First-principles data

crystal	symmetry	system	functional	result
Rb2TeO2F4	I4/m	-2.25% axial strain along [100] at fixed cross-section	evGW@r2SCAN	calculated bandgap energy 8.52 eV
ordered Hg0.5Mg0.5S0.75Te0.25	P4mm	-	r2SCAN-L	DOS near EF (about ±0.2 eV) 0.169 states/eV per atom